Simulation summary

[scalar-relativistic r2SCAN] pair of neutral Li and C atoms in vacuum, lowest electronic state located, positive if the negative end points away from C: dipole moment (1.2 Å apart) = -4.49 D, dipole moment (1.3 Å apart) = -4.61 D, dipole moment (1.4 Å apart) = -4.80 D, dipole moment (1.5 Å apart) = -5.04 D
[ωB97X-D3(BJ)] gaseous Al(SiH2CH3)(CH3)Cl: dipole moment = 1.30 D
[ωB97X-D3(BJ)] gaseous Hf(OSi(OSiH3)2(cyclo[CHCHCHCHCH]))(CH3)2Cp: dipole moment = 1.77 D
[ωB97M-V without VV10//ωB97X-D3(BJ)] gaseous ZrFCl3, name: trichlorofluorozirconium: dipole moment = 0.02 D